Computed values

| crystal | symmetry | system | method | remark | substitution energy [eV] |
|---|---|---|---|---|---|
| rhombohedral SbSeCl | R-3m | Pb(Sb) defect, substitution level 1/8 | rVV10 | - | 0.0 |
| triclinic MoTiZr2C4 | P-1 | P(C) defect (next to 2 Mo, 1 Ti and 3 Zr), substitution level 1/16 | r2SCAN meta-GGA | - | 0.4 |
| GaTa2C MAX phase | P63/mmc | As(Ga) defect, substitution level 1/8 | HSE06 hybrid DFT | doubtful | 0.6 |
| cubic PtCoMnTi | F-43m | Nb(Ti) defect, substitution level 1/8 | DFT (PBEsol) | - | 1.0 |